DFT results

When Tc on Ga's site in wurtzite GaN [P63mc] (charge 0) is calculated with r²SCAN (remark: such values missed their lab check), the initial-state N 1s binding-energy shift from the perfect crystal (mean over 3 atoms 2.0 Å from the defect's centre) is 0.14 eV, the initial-state N 1s binding-energy shift from the perfect crystal (one atom 2.1 Å from the defect's centre) is 0.03 eV and the initial-state N 1s binding-energy shift from the perfect crystal (one atom 3.1 Å from the defect's centre) is 0.17 eV.
When Ca on Al's site next to interstitial H in wurtzite AlN [P63mc] (charge 0) is calculated with r²SCAN (remark: such values missed their lab check), the initial-state N 1s binding-energy shift from the perfect crystal (one atom 0.6 Å from the defect's centre) is 1.04 eV, the initial-state N 1s binding-energy shift from the perfect crystal (one atom 3.0 Å from the defect's centre) is 0.42 eV, the initial-state N 1s binding-energy shift from the perfect crystal (mean over 2 atoms 3.2 Å from the defect's centre, the 3rd highest in value of 3 sorts there) is -0.94 eV, the initial-state N 1s binding-energy shift from the perfect crystal (one atom 3.2 Å from the defect's centre, the 2nd highest in value of 3 sorts there) is -0.70 eV, the initial-state N 1s binding-energy shift from the perfect crystal (mean over 2 atoms 3.2 Å from the defect's centre, the highest in value of 3 sorts there) is 0.10 eV and the initial-state N 1s binding-energy shift from the perfect crystal (mean over 2 atoms 3.3 Å from the defect's centre) is 0.15 eV.